Computed values

1. Ga3Al3As5Sb [P3m1]: PET-OMat-S (machine-learned potential) ΔH_f -0.34 eV per atom